Calculated properties

Q: What does LDA (VWN) give for LuIn2Ga (space group P4/mmm)?
A: The DOS near E_F (about ±0.2 eV) is 0.397 states/eV per atom and the average band velocity magnitude at E_F is 7.454 10⁵ m/s.

Task: estimate the rev-vdW-DF2 result for rock-salt TiN (space group Fm-3m) ([001]–[110] shear strain: +3%).
Answer: DOS near E_F (about ±0.2 eV) 0.418 states/eV per atom, average band velocity magnitude at E_F 7.034 10⁵ m/s, strain energy E_s 4.420 meV per atom and shear stress 4.996 GPa

Task: estimate the GGA-PBE result for SrCaScReO6 (space group F-43m).
Answer: DOS near E_F (about ±0.2 eV) 0.409 states/eV per atom, spin polarization P close to the Fermi level 31.97 % and highest spin moment of any atom 0.674 μB

Q: What does PBE+D3(BJ) give for rhombohedral Bi (space group R-3m) (remark: doubtful)?
A: The DOS near E_F (about ±0.2 eV) is 0.065 states/eV per atom.

Q: What does PW91 give for B2 MgAu (space group Pm-3m)?
A: The DOS near E_F (about ±0.2 eV) is 0.280 states/eV per atom, the average band velocity magnitude at E_F is 13.71 10⁵ m/s, the isotropic shear modulus μ (Hill approximation) is 41.41 GPa, the isotropic Young's modulus in the Voigt–Reuss–Hill (VRH) scheme is 109.0 GPa, the elastic stiffness coefficient c11 is 127.8 GPa and the intraband plasma frequency ω_p (isotropic average) is 8.860 eV.

Q: What does GGA-PBEsol give for Mo3CrCN3 (space group Pm) (at a pressure of 6 GPa)?
A: The DOS near E_F (about ±0.2 eV) is 0.506 states/eV per atom.

Q: What does r2SCAN+rVV10 give for TaMoS4 (space group P-6m2) (on the lattice of TaMoSe4)?
A: The DOS near E_F (about ±0.2 eV) is 0.403 states/eV per atom.

Task: estimate the GGA-PBE result for Sn2PbSi (space group P3m1) (same cell size and shape as Sn2GeSi).
Answer: DOS near E_F (about ±0.2 eV) 0.154 states/eV per atom